DFT results

Tl4CeY3S8 [R-3m] / r²SCAN+rVV10 / enthalpy of formation -1.7 eV per atom
CdHg2O6S [P-1] / r²SCAN / enthalpy of formation -1.1 eV per atom
CePtSb [F-43m] / r²SCAN+rVV10 / enthalpy of formation -1.2 eV per atom
AsTe2Y3 [P-3m1] / r²SCAN+rVV10 / enthalpy of formation -1.7 eV per atom
RbCeCu2P2 [P-3m1] / r²SCAN / enthalpy of formation -0.8 eV per atom
FFrO3S [P21/c] / r²SCAN / enthalpy of formation -2.0 eV per atom
CaCl6InU [P-31c] / r²SCAN+U / enthalpy of formation -2.1 eV per atom
Cu2MgRhSc4 [R-3m] / r²SCAN / enthalpy of formation -0.4 eV per atom
CeCl8Cu2Tl [Cmmm] / r²SCAN+U / enthalpy of formation -1.3 eV per atom
Cl6Fr2ScTl [Fm-3m] / r²SCAN+rVV10 / enthalpy of formation -2.2 eV per atom
MnPt3 [P63/mmc] / r²SCAN / enthalpy of formation -0.5 eV per atom
Ir2Mg2RhSnY3 [Amm2] / r²SCAN / enthalpy of formation -0.8 eV per atom